{"compound": "Cu", "space_group": "Fm-3m", "system": "self-supporting film (orientation (110), thickness 1.14 nm), thickness: 9 atomic layers, top-side adsorbate: ordered H at 5.5 atoms/nm², temperature: 300 K, transport direction: [1-10], partitioning: atomic-sphere projection", "method": "r2SCAN", "relative contribution of adsorbed hydrogen to the ballistic conductance [%]": 0.7, "G_layer/G_total (ballistic, layer 1 from the top) [%]": 10.9, "G_layer/G_total (ballistic, layer 2 from the top) [%]": 10.3, "G_layer/G_total (ballistic, layer 3 from the top) [%]": 11.8, "G_layer/G_total (ballistic, layer 4 from the top) [%]": 11.3, "G_layer/G_total (ballistic, layer 5 from the top) [%]": 11.5}
{"compound": "Al3Ti", "space_group": "I4/mmm", "system": "free-standing 2.97 nm thick (112) film, D022 structure, 13 atomic layers, 300 K, current along [11-1], by projection on atomic spheres", "method": "r2SCAN", "remark": "magnetic here, unlike the bulk, perhaps spuriously; functionals differ widely on its moments", "layer-resolved ballistic conductance fraction (layer 13 from the top, mixed Al–Ti plane) [%]": 10.2}
{"compound": "Ti", "space_group": "P63/mmc", "system": "self-supporting film (orientation (10-11), thickness 2.9 nm), 26-atomic-layer slab, both surfaces Ti-terminated and cut 0.37 Å above the next layer, T = 300 K, transport along [1-210], projected onto atomic spheres", "method": "r2SCAN", "remark": "magnetic here, unlike the bulk, perhaps spuriously; functionals differ widely on its moments", "G_layer/G_total (ballistic, layer 19 from the top) [%]": 4.0, "G_layer/G_total (ballistic, layer 20 from the top) [%]": 4.0, "G_layer/G_total (ballistic, layer 21 from the top) [%]": 3.9, "G_layer/G_total (ballistic, layer 22 from the top) [%]": 3.8, "G_layer/G_total (ballistic, layer 23 from the top) [%]": 3.1, "G_layer/G_total (ballistic, layer 24 from the top) [%]": 3.0}
{"compound": "Pt2Si", "space_group": "I4/mmm", "system": "self-supporting film (orientation (101), thickness 1.65 nm), atomic layers: 15, termination: Pt on Si (both surfaces), as-cut outer layer spacing: 0.82 Å, temperature: 300 K, current direction: [010], projection: atomic spheres", "method": "r2SCAN", "layer-resolved ballistic conductance fraction (layer 1 from the top, Pt plane) [%]": 9.9, "layer-resolved ballistic conductance fraction (layer 2 from the top, Si plane) [%]": 2.0, "layer-resolved ballistic conductance fraction (layer 3 from the top, Pt plane) [%]": 8.9, "layer-resolved ballistic conductance fraction (layer 4 from the top, Pt plane) [%]": 8.7, "layer-resolved ballistic conductance fraction (layer 5 from the top, Si plane) [%]": 1.5, "layer-resolved ballistic conductance fraction (layer 6 from the top, Pt plane) [%]": 8.9}
{"compound": "Ru2Si", "space_group": "Pnma", "system": "self-supporting film (orientation (010), thickness 0.8 nm), decomposed using atomic-sphere projections, conduction along [100] at 300 K, film of 4 atomic planes", "method": "r2SCAN", "layer-resolved ballistic conductance fraction (layer 1 from the top, mixed Ru–Si plane) [%]": 26.5, "layer-resolved ballistic conductance fraction (layer 2 from the top, mixed Ru–Si plane) [%]": 23.5}